{"formula": "bare TiN(100) vs. a-SiO2, σ(OH) = 4.1 nm⁻²", "case": "initial uptake of bis(acetylacetonato)dicarbonylruthenium with no inhibitor, precursor at 10 Pa", "xc": "transition-state theory on r²SCAN+rVV10 (no better than guessing on published processes)", "remark": "this method missed its lab check on sticking probabilities; first steps on ideal surfaces, not a film's selectivity; one patch of a glass that a learned potential made; the limits are for a further step that takes 1 s or no time; the slab has a lower form; this approach missed its lab check on selectivity; uptake on SiO2 is rough; uptake on TiN(100) may be too high", "lower limit of log10 of the uptake rate on TiN(100) over that on SiO2 at 150 °C": 5.9, "upper limit of the base-10 logarithm of the uptake rate on TiN(100) relative to SiO2 at 150 °C": 11.0}